Simulation summary

compound  space group  method  result
Cs4AgAuP2  C2/m  r2SCAN+rVV10  density of states effective mass for electrons 0.62 m_0; effective density of states for electrons at room temperature 1.2e+19 cm⁻³; energy separation between the two lowest conduction bands 0.50 eV; effective hole mass 1.3 m_0; hole DOS mass m_dh 1.3 m_0; effective density of states at the valence band edge at room temperature 3.8e+19 cm⁻³
K2NbF7  P2_1/c  r2SCAN meta-GGA  density of states effective mass for electrons 45 m_0; effective density of states for electrons at room temperature 7.5e+21 cm⁻³; energy separation between the two lowest conduction bands 0.00 eV; hole DOS mass m_dh 27 m_0; effective density of states at the valence band edge at room temperature 3.5e+21 cm⁻³; E(VB) − E(VB−1) 0.00 eV
C19H15NOS2  P2_1  r2SCAN+rVV10  density of states effective mass for electrons 3.6 m_0; effective density of states for electrons at room temperature 1.7e+20 cm⁻³; energy separation between the two lowest conduction bands 0.11 eV; effective hole mass 13 m_0; hole DOS mass m_dh 8.9 m_0; effective density of states at the valence band edge at room temperature 6.7e+20 cm⁻³
Na3CoO4  Fmm2  r2SCAN+U  density of states effective mass for electrons 6.7 m_0; effective density of states for electrons at room temperature 4.3e+20 cm⁻³; energy separation to the next conduction band of the same spin 0.15 eV; effective hole mass 8.8 m_0; hole DOS mass m_dh 9.9 m_0; effective density of states at the valence band edge at room temperature 7.8e+20 cm⁻³
LaAgTe2  P2/m  r2SCAN+rVV10  density of states effective mass for electrons 0.44 m_0; effective density of states for electrons at room temperature 7.3e+18 cm⁻³; energy separation between the two lowest conduction bands 0.51 eV; effective hole mass 0.87 m_0; hole DOS mass m_dh 1.5 m_0; effective density of states at the valence band edge at room temperature 4.6e+19 cm⁻³
Tl2HgPdCl6  C2/m  r2SCAN+rVV10  density of states effective mass for electrons 5.1 m_0; effective density of states for electrons at room temperature 2.9e+20 cm⁻³; energy separation between the two lowest conduction bands 1.42 eV; effective hole mass 2.0 m_0; hole DOS mass m_dh 2.6 m_0; effective density of states at the valence band edge at room temperature 1.1e+20 cm⁻³
Rb2HfO3  Cmcm  r2SCAN meta-GGA  density of states effective mass for electrons 0.44 m_0; effective density of states for electrons at room temperature 7.3e+18 cm⁻³; energy separation between the two lowest conduction bands 1.29 eV; effective hole mass 2.3 m_0; hole DOS mass m_dh 3.8 m_0; effective density of states at the valence band edge at room temperature 1.8e+20 cm⁻³
BaBi6O4(AsO4)4  P-1  r2SCAN meta-GGA  density of states effective mass for electrons 2.0 m_0; effective density of states for electrons at room temperature 7e+19 cm⁻³; energy separation between the two lowest conduction bands 0.06 eV; effective hole mass 5.5 m_0; hole DOS mass m_dh 7.9 m_0; effective density of states at the valence band edge at room temperature 5.6e+20 cm⁻³
Cs2MgZn2S4  C2/m  r2SCAN+rVV10  density of states effective mass for electrons 0.74 m_0; effective density of states for electrons at room temperature 1.6e+19 cm⁻³; energy separation between the two lowest conduction bands 0.31 eV; effective hole mass 1.3 m_0; hole DOS mass m_dh 2.7 m_0; effective density of states at the valence band edge at room temperature 1.1e+20 cm⁻³
Bi2Ge2S5  P-3m1  r2SCAN+rVV10  density of states effective mass for electrons 0.44 m_0; effective density of states for electrons at room temperature 7.2e+18 cm⁻³; energy separation between the two lowest conduction bands 0.58 eV; effective hole mass 0.49 m_0; hole DOS mass m_dh 1.6 m_0; effective density of states at the valence band edge at room temperature 4.9e+19 cm⁻³
Er2Ru2O7 pyrochlore  -  r2SCAN meta-GGA  density of states effective mass for electrons 1.2 m_0; effective density of states for electrons at room temperature 3.2e+19 cm⁻³; energy separation to the next conduction band of the same spin 0.28 eV; effective hole mass 2.0 m_0; hole DOS mass m_dh 1.9 m_0; effective density of states at the valence band edge at room temperature 6.5e+19 cm⁻³
Ra2PuAmO6  Fm-3m  r2SCAN meta-GGA  density of states effective mass for electrons 5.1 m_0; effective density of states for electrons at room temperature 2.9e+20 cm⁻³; energy separation to the next conduction band of the same spin 0.16 eV; effective hole mass 1.6 m_0; hole DOS mass m_dh 8.3 m_0; effective density of states at the valence band edge at room temperature 6e+20 cm⁻³
Yb2O3  Ia-3  r2SCAN meta-GGA  density of states effective mass for electrons 4.4 m_0; effective density of states for electrons at room temperature 2.4e+20 cm⁻³; energy separation to the next conduction band of the same spin 0.00 eV; ΔE from CBM to opposite-spin CBM 0.18 eV; effective hole mass 7.2 m_0; hole DOS mass m_dh 5.9 m_0
KPuSe2  R-3m  r2SCAN+rVV10  density of states effective mass for electrons 15 m_0; effective density of states for electrons at room temperature 1.5e+21 cm⁻³; energy separation to the next conduction band of the same spin 0.04 eV; ΔE from CBM to opposite-spin CBM 1.15 eV; effective hole mass 0.51 m_0; hole DOS mass m_dh 0.46 m_0
Na3Li2ReO6  C2/m  r2SCAN meta-GGA  density of states effective mass for electrons 4.3 m_0; effective density of states for electrons at room temperature 2.2e+20 cm⁻³; energy separation between the two lowest conduction bands 0.15 eV; effective hole mass 4.6 m_0; hole DOS mass m_dh 12 m_0; effective density of states at the valence band edge at room temperature 1e+21 cm⁻³
half-Heusler ErPdSb  -  r2SCAN meta-GGA  density of states effective mass for electrons 2.4 m_0; effective density of states for electrons at room temperature 9.6e+19 cm⁻³; energy separation between the two lowest conduction bands 1.84 eV; effective hole mass 0.20 m_0; hole DOS mass m_dh 0.61 m_0; effective density of states at the valence band edge at room temperature 1.2e+19 cm⁻³